ZrVSb in I4/mmm; AM05; density of states within about 0.2 eV of the Fermi level: 0.646 states/eV per atom
rhombohedral In3GaP2Sb2 in R3m, no. 160, under biaxial strain of +3.6% in the (0001) plane; rev-vdW-DF2; density of states within about 0.2 eV of the Fermi level: 0.060 states/eV per atom; energy relative to the unstrained cell: 23.09 meV/atom; mean in-plane stress, positive in tension: 3.198 GPa
cubic CoNi7 in Fm-3m, no. 225; TM; density of states within about 0.2 eV of the Fermi level: 1.215 states/eV per atom; spin polarisation near the Fermi level: -76.58 %; largest spin moment on one atom: 1.720 μB
tetragonal SrRuO3 in I4/mcm, no. 140, under biaxial strain of -0.5% in the (110) plane; WC; density of states within about 0.2 eV of the Fermi level: 0.538 states/eV per atom; spin polarisation near the Fermi level: -14.23 %; largest spin moment on one atom: 1.003 μB [experiment: unstrained SrRuO3 (perovskite, Pnma): ordered moment = 1.4 μB (for Ru, neutron diffraction)]
tetragonal Ag2CuSbS4 in I-42m, no. 121; DFT-PBEsol; density of states within about 0.2 eV of the Fermi level: 0.163 states/eV per atom; shear modulus (Hill average): 18.37 GPa; Young's modulus (Hill average): 50.56 GPa; elastic constant C11: 79.32 GPa; elastic constant C12: 58.34 GPa; elastic constant C13: 62.89 GPa
cubic MgLiCuZn in F-43m, no. 216; DFT (r2SCAN); density of states within about 0.2 eV of the Fermi level: 0.290 states/eV per atom; mean Fermi velocity: 11.40 10⁵ m/s
HfAgSn in P63mc; HSE12 (remark: doubtful: the k-mesh, or the interpolation on it, may be too coarse); density of states within about 0.2 eV of the Fermi level: 0.333 states/eV per atom
CaRhNiSn2 in I-4m2; hybrid DFT (HSE06); density of states within about 0.2 eV of the Fermi level: 0.523 states/eV per atom; elastic constant C11: 93.65 GPa; elastic constant C12: 38.64 GPa; elastic constant C13: 90.76 GPa; elastic constant C33: 115.2 GPa; elastic constant C44: 17.27 GPa
Ca3Zn in Pm-3m; DFT (r2SCAN); density of states within about 0.2 eV of the Fermi level: 1.110 states/eV per atom
monoclinic SrGdO4 in Cm, no. 8, lattice parameters set to SrLaO4 values; DFT-PBEsol (remark: doubtful: the cells may be in different spin or electronic states, so their differences needn't come from the stated change); density of states within about 0.2 eV of the Fermi level: 0.492 states/eV per atom
HfWSe2Te2 in P3m1, on the lattice of VWSe2Te2; SCAN; density of states within about 0.2 eV of the Fermi level: 0.352 states/eV per atom
rhombohedral Zr6AlN in R-3, no. 148; DFT (LDA); density of states within about 0.2 eV of the Fermi level: 0.937 states/eV per atom
tetragonal HfAu4Zn3 in P4/mmm, no. 123; DFT-PBEsol; density of states within about 0.2 eV of the Fermi level: 0.422 states/eV per atom
tetragonal Ti2Ag in I4/mmm, no. 139; TM; density of states within about 0.2 eV of the Fermi level: 0.634 states/eV per atom; mean Fermi velocity: 3.442 10⁵ m/s
tetragonal Pb2CaAsBr2Cl in P4/mmm, no. 123, lattice parameters set to Pb2CaSbBr2Cl values; DFT-PBEsol; density of states within about 0.2 eV of the Fermi level: 0.128 states/eV per atom
YCo2Ge2 in I4/mmm, +3% biaxial strain in the (001) plane, other dimensions held; BEEF-vdW; density of states within about 0.2 eV of the Fermi level: 0.920 states/eV per atom; energy relative to the unstrained cell: 22.94 meV/atom; mean in-plane stress, positive in tension: 7.162 GPa